According to r²SCAN+rVV10, C18H16N2S2 [#14] has a valence-band separation Ev1 − Ev2 of 0.00 eV.